According to transition-state theory on HSE06-D3(BJ)//r2SCAN+rVV10, the reaction [C6H6N]* + Ru(tmm)(CO)3 → [C6H6N]Ru(tmm)(CO)2* + CO (Ru(tmm)(CO)3 = tricarbonyl(trimethylenemethane)ruthenium) at a full inhibitor layer of aniline (bound by aniline → C6H6N* + H*; 1.4 per nm²) on dried amorphous SiO$_2$ surface exposing strained Si sites (free OH density 1.4 nm⁻²) (1.45 nm² surface unit cell, gas-phase pressure of 10 Pa) (remark: not checked against measurements; an unconfirmed saddle; one patch of a glass that a learned potential made; the slab has a lower form; with estimated vibrations) has a log10 of the net rate per site in s⁻¹ at 150 °C, ignoring competing reactions of -15.1, a log10 of the net rate per site in s⁻¹ at 250 °C, ignoring competing reactions of -12.4 and a log10 of the net rate per site in s⁻¹ at 350 °C, ignoring competing reactions of -10.6.